{"formula": "fluorite-type LaH2", "sg": "Fm-3m, No. 225", "case": "biaxially strained by -1% in the (001) plane", "xc": "DFT-PBE", "DOS within ~0.2 eV of EF [states/eV per atom]": 0.321, "average electron speed at the Fermi level [10⁵ m/s]": 5.049, "strain-induced change in total energy [meV per atom]": 0.834, "mean in-plane stress (negative in compression) [GPa]": -0.871}
{"formula": "Sb2AlP3", "sg": "I-4m2", "xc": "r2SCAN+D3(BJ)", "DOS within ~0.2 eV of EF [states/eV per atom]": 0.236}
{"formula": "TaSiC2", "sg": "R3m, No. 160", "xc": "DFT-r2SCAN", "DOS within ~0.2 eV of EF [states/eV per atom]": 0.359, "average electron speed at the Fermi level [10⁵ m/s]": 3.818, "Drude plasma energy ħω_p averaged over directions [eV]": 3.786, "ħω_p,ab [eV]": 3.816, "Drude plasma frequency for light polarized along c [eV]": 3.725, "ρ × λ (directional average) [10⁻¹⁶ Ω m²]": 15.78}
{"formula": "MoSiC2", "sg": "P-4m2, No. 115", "xc": "DFT-PBEsol", "DOS within ~0.2 eV of EF [states/eV per atom]": 0.674, "average electron speed at the Fermi level [10⁵ m/s]": 3.856, "Hill shear modulus [GPa]": 56.29, "VRH Young's modulus [GPa]": 155.4, "C11 [GPa]": 317.7, "C12 [GPa]": 121.8}
{"formula": "NaCl-type HfC", "xc": "PBE+SOC", "DOS within ~0.2 eV of EF [states/eV per atom]": 0.137}
{"formula": "CaZn2Sb2", "sg": "P-3m1", "xc": "DFT-PBE", "DOS within ~0.2 eV of EF [states/eV per atom]": 0.040}
{"formula": "TaTiMo", "sg": "P3m1", "case": "on the lattice of TaWMo", "xc": "AM05", "DOS within ~0.2 eV of EF [states/eV per atom]": 1.138}
{"formula": "CaNi2P2", "sg": "I4/mmm, No. 139", "xc": "MS2", "DOS within ~0.2 eV of EF [states/eV per atom]": 0.413}
{"formula": "LaIr2Si2", "sg": "I4/mmm, No. 139", "xc": "DFT (LDA)", "DOS within ~0.2 eV of EF [states/eV per atom]": 0.389}
{"formula": "Heusler ScPt2In", "xc": "DFT (LDA)", "DOS within ~0.2 eV of EF [states/eV per atom]": 0.460, "average electron speed at the Fermi level [10⁵ m/s]": 7.388}
{"formula": "LuAuSn", "sg": "P63mc, No. 186", "xc": "DFT-PBEsol", "DOS within ~0.2 eV of EF [states/eV per atom]": 0.143, "Drude plasma energy ħω_p averaged over directions [eV]": 2.141, "ħω_p,ab [eV]": 2.431, "Drude plasma frequency for light polarized along c [eV]": 1.390, "ρ × λ (directional average) [10⁻¹⁶ Ω m²]": 65.15, "ab-plane ρ × λ [10⁻¹⁶ Ω m²]": 52.66}
{"formula": "TiWN2", "sg": "P-6m2, No. 187", "xc": "DFT-r2SCAN", "DOS within ~0.2 eV of EF [states/eV per atom]": 0.155, "average electron speed at the Fermi level [10⁵ m/s]": 2.596, "Drude plasma energy ħω_p averaged over directions [eV]": 1.691, "ħω_p,ab [eV]": 1.875, "Drude plasma frequency for light polarized along c [eV]": 1.246, "ρ × λ (directional average) [10⁻¹⁶ Ω m²]": 50.25}
{"formula": "SrCu2P2", "sg": "I4/mmm, No. 139", "xc": "DFT (LDA)", "DOS within ~0.2 eV of EF [states/eV per atom]": 0.283}
{"formula": "TaAl", "sg": "Pm-3m", "xc": "DFT-PBE", "DOS within ~0.2 eV of EF [states/eV per atom]": 0.991, "Drude plasma energy ħω_p averaged over directions [eV]": 6.095, "ρ × λ (directional average) [10⁻¹⁶ Ω m²]": 7.019}
{"formula": "rutile-type OsO2", "xc": "DFT-PBEsol", "remark": "doubtful", "DOS within ~0.2 eV of EF [states/eV per atom]": 0.471}
{"formula": "InPd2Sb", "sg": "P-6m2", "xc": "optB88-vdW", "DOS within ~0.2 eV of EF [states/eV per atom]": 0.571, "average electron speed at the Fermi level [10⁵ m/s]": 6.479}